Simulation summary

compound	case	method	remark	result
pristine Ir(111)	ordered monolayer of the carboxylic acid C3H6O2 (R-COOH → RCOO* + ½ H2, R = ethyl), grafting density 4.49 molecules/nm², 2 per simulation cell	BEEF-vdW on rev-vdW-DF2 geometries	not checked against measurements; a thicker slab probably binds a little more strongly	average reaction energy per adsorbate (uncoated surface and gas as reference, negative = favourable) -0.59 eV
a-SiO2 on a-InGaZnO4 (model 2)	In atom (bonded to 4 O at 2.07 to 2.25 Å and 1 N at 2.09 Å; bonded to the added N; 1.6 Å into the amorphous InGaZnO4 from the interface) at an O vacancy with 2 N in place of 2 O beside it (charge 0; 1.3 Å into the amorphous InGaZnO4 from the interface) in a stack	PBEsol ΔSCF on HSE06 geometries	atoms' shifts narrowly missed their lab check; one small model of the interface; includes a wider rearrangement of the stack; atoms move off their sites	In 3d core-level shift relative to the same atom in the defect-free structure 0.18 eV; In 3d ΔBE, initial-state part (with defect minus without, same atom) 0.28 eV; In 3d chemical shift due to final-state effects, relative to the same atom in the defect-free system -0.10 eV
amorphous InGaZnO4 with 6.9 OH groups/nm²	C atom (in C7H11NZr; bonded to H, 2 C and Zr; one of 5 alike) of the adsorbed product of the step O-H* + O-Zr(C5H5)(NMe2)2* → (O)2Zr(C5H5)(NMe2)* + HNMe2 (earlier: ZrCp(NMe2)3 binds at O-H and loses NMe2 as HNMe2), θ = 0.86 nm⁻²	HSE06 ΔSCF on r²SCAN+rVV10 geometries	not checked against measurements; one small patch, and a learned potential made the glass; the surface is metastable, as it has a lower form; the product may have lower forms	shift in C 1s binding energy relative to the C with H, 2 C and Zr neighbours in gaseous ZrCp(NMe2)3 0.17 eV
reaction Al(MeCp)* → Al* + (MeCp)* on Al-terminated D023-ZrAl3(110)	-	rev-vdW-DF2	this method missed its lab check; DFT didn't follow the whole path	forward barrier E_a,fwd, referenced to the adsorbed reactant 0.64 eV; apparent activation energy relative to the gas-phase reactant -1.27 eV
reaction Mo((CH3)3CN)2(N(CH3)2)* → Mo((CH3)3CN)(N(CH3)2)* + (CH3)3CN* on Si-terminated Mo5Si3(110)	-	harmonic transition-state theory on r²SCAN+rVV10//rev-vdW-DF2	the same calculation in rev-vdW-DF2 missed its lab check on barriers; a ligand is bound by another atom than usual	log10(k_rev/s⁻¹) at 300 °C, per site at unit coverages -2.4
Sn-doped Σ3 (111)[1-10] coherent twin grain boundary of fcc Rh	substitutional at Rh site, 3.2 solute atoms/nm²	DFT (r2SCAN)	the solute's site lies off the boundary plane	shortest Sn-Rh contact 2.70 Å; net atomic charge of the Sn solute from Bader analysis 0.90 e; GB expansion along the plane normal, referenced to the clean GB 0.10 Å
amorphous indium gallium zinc oxide with an atomic ratio of In:Ga:Zn = 1:4:1	13 O atoms (those within 4 Å of the defect) at interstitial H (charge -1; as H on metal; nearest metals In at 1.8 Å, Ga at 2.2 Å, Ga at 2.5 Å, Ga at 2.7 Å and In at 2.8 Å)	DFT (r2SCAN)	not checked against measurements; a learned potential made the glass; usually not the lowest form at this charge; includes a lasting rearrangement of the glass; without the cell's charged background, about 0.2 eV higher per unit of positive charge	initial-state contribution to the mean oxygen 1s binding-energy shift from the same atoms in the absence of the defect -0.05 eV
a-GaZnO (Ga:Zn = 2:1)	Ga atom (bonded to 4 O at 1.81 to 1.90 Å) (the lower in coupling of 2 such), quenched structure 4, no defects	LAK on r²SCAN geometries	such values missed their lab check; a learned potential made the glass	⁷¹Ga NMR quadrupolar coupling parameter C_Q -15.2 MHz